Calculated properties

compound, system, method, remark, "initial-state O 1s binding-energy shift (averaged over the O other than a hydroxyl's within 4 Å of the defect, relative to the same atoms without it, mean over 8 sites) [eV]", "initial-state O 1s binding-energy shift (averaged over the O other than a hydroxyl's within 4 Å of the defect, relative to the same atoms without it, lowest of 8 sites) [eV]", "initial-state O 1s binding-energy shift (averaged over the O other than a hydroxyl's within 4 Å of the defect, relative to the same atoms without it, highest of 8 sites) [eV]"
reduced-density amorphous InGaZnO4 (ρ = 5.24 g cm⁻³), O vacancy holding two H (charge +2), DFT-r2SCAN, "not checked against measurements; a learned potential made the glass; without the cell's charged background, about 0.2 eV higher per unit of positive charge; with the core hole its sign may differ; some sites include a lasting rearrangement of the glass", 0.17, 0.05, 0.35